DFT results

When Zn2VO4 (space group No. 12) is calculated with r²SCAN+U, the effective density of states for holes at T = 300 K is 2.1e+20 cm^-3, the valence-band separation E_v1 − E_v2 within the VBM spin channel is 0.97 eV and the energy separation between the spin-up and spin-down valence-band maxima is 0.79 eV.

When K2NpPuS4 (space group No. 10) is calculated with r²SCAN+rVV10, the effective density of states for holes at T = 300 K is 4.4e+19 cm^-3, the valence-band separation E_v1 − E_v2 within the VBM spin channel is 0.33 eV and the energy separation between the spin-up and spin-down valence-band maxima is 2.30 eV.